Within r²SCAN+U, triclinic NiGe2O5 (P-1) is found to have a max. atomic moment of 1.69 μB, a magnetization of 0.00 T and an E(lowest non-FM order) − E(FM) of -21 meV per magnetic atom.
B2O3 (Pbcn) was studied in diffusion Monte Carlo on cohesion (with LDA's fixed nodes), where its diffusion Monte Carlo cohesive energy equals 6.67 eV per atom. Measurements on B2O3 (phase not stated) find a cohesive energy of 6.467 eV per atom (heats of formation).
monoclinic SrSnNbN3 (P21/c) was studied in r2SCAN meta-GGA, where its calculated minimum vertical gap between the valence and conduction bands equals 0.73 eV.
BaMnNi3ZnGaGeAs (P4/nmm) was studied in r2SCAN meta-GGA, where its max. atomic moment equals 3.87 μB, its magnetization equals 0.00 T, its modulus of the electron spin polarization P(EF) equals 0.00 % and its E(lowest non-FM order) − E(FM) equals -428 meV per magnetic atom.
Within r²SCAN+rVV10, tetragonal PmTaBr8 (P4/mmm) is found to have a density of 4.31 g/cm3 and an energy above the convex hull of competing phases of 192 meV per atom.
Within r2SCAN meta-GGA, monoclinic Sr3Y2P4 (C2/m) is found to have a formation energy of -1.48 eV per atom.
Within r2SCAN meta-GGA, orthorhombic Zn2InAsN4 (Pmn21) is found to have a formation energy of -0.12 eV per atom.
NiMoCl6 (R-3) (u: 6.5, double counting: following, kelvin: 600) was studied in PBEsol+DMFT at 600 K with U = 6.5 eV, paramagnetic, where its paramagnetic DMFT band gap equals 0.0 eV, its max. long-lived local moment mz (DMFT, PM phase) equals 1.90 μB and its largest equal-time local moment ⟨m_z²⟩^(1/2) from dynamical mean-field theory (DMFT) equals 2.37 μB.
Within r2SCAN meta-GGA, hexagonal Ga3Al2N5 (P-6m2) is found to have a formation energy of -0.78 eV per atom.
Within r2SCAN meta-GGA, cubic V3Ni2N (P4132) (remark: the magnetic order is undecided) is found to have a max. atomic moment of 0.19 μB, a magnetization of 0.00 T, a modulus of the electron spin polarization P(EF) of 0.00 % and an E(lowest non-FM order) − E(FM) of 0.0 meV per magnetic atom.
rhombohedral AgPt2S3 (R-3m) was studied in r2SCAN meta-GGA, where its formation energy equals -0.36 eV per atom.
Within r2SCAN meta-GGA, monoclinic EuHfF7 (P21) (remark: the magnetic order is undecided) is found to have a max. atomic moment of 5.88 μB, a magnetization of 0.49 T and an E(lowest non-FM order) − E(FM) of 0.0 meV per magnetic atom.
Within r2SCAN meta-GGA, tetragonal As2O5 is found to have a formation energy of -1.19 eV per atom. Experiment gives As2O5 (orthorhombic, P212121) a formation enthalpy of -924.9 kJ/mol (298.15 K).
Within r2SCAN meta-GGA, rhombohedral SrIn2ZrN4 (R3m) is found to have a density of 6.40 g/cm3, an energy above the convex hull of competing phases of 43 meV per atom and a cohesion energy of 4.72 eV per atom.
Within r2SCAN meta-GGA, Ba3B2 (C2/m) is found to have a volume per atom of 39.4 Å³/atom.
Within HSE06 hybrid DFT, CuN3 (I41/amd) is found to have a calculated electronic band gap of 2.04 eV. Experimentally, CuN3 (I41/a) has a band gap of 4.17 eV.
Nb2BN (Cmcm) was studied in r2SCAN meta-GGA, where its total magnetic moment per atom equals 0.00 μB per atom.
Within r2SCAN meta-GGA, monoclinic Zn3(PO4)2 (P21/c) is found to have a density of 4.45 g/cm3, an energy above the convex hull of competing phases of 21 meV per atom and a cohesion energy of 4.72 eV per atom. Experimentally, Zn3(PO4)2 (phase not stated) has a density of 3.83 g/cm³.
Within r²SCAN+rVV10, BiRuF7 (P21/c) is found to have a volume per atom of 12.8 Å³/atom.
Within r2SCAN meta-GGA, a (110)-oriented tetragonal FeCo4SiB2 surface (I4/mcm) is found to have a surface energy σ of 2.25 J/m2.
Within r2SCAN meta-GGA, tetragonal Mo2B (I4/mcm) (plane: (0 0 1), along: 1 0 0) is found to have an ideal shear strength on the (001) plane along the a axis of 27.0 GPa and a shear strain at maximum shear stress of 25 %.
Within r2SCAN meta-GGA, LuFeC (P42/mmc) is found to have a formation energy of -0.30 eV per atom.
cubic NbMnSb (F-43m) was studied in r2SCAN meta-GGA, where its formation energy equals -0.15 eV per atom.
trigonal MoAgAsS (P3m1) was studied in HSE06 hybrid DFT, where its calculated minimum vertical gap between the valence and conduction bands equals 1.36 eV.